| Crystal | Symmetry | System | Method | Nearest-neighbour distance d_NN of V (neighbour: O), charge -1 [angstrom] | Displacement of V from the lattice site in charge state -1 [angstrom] | Nearest-neighbour distance d_NN of V (neighbour: O), charge -2 [angstrom] | Displacement of V from the lattice site in charge state -2 [angstrom] | Nearest-neighbour distance d_NN of V (neighbour: O), charge -3 [angstrom] | Displacement of V from the lattice site in charge state -3 [angstrom] |
|---|---|---|---|---|---|---|---|---|---|
| hexagonal La2O3 | P-3m1 | vanadium-for-lanthanum substitution | HSE | 2.04 | 0.11 | 2.08 | 1.08 | 2.07 | 1.08 |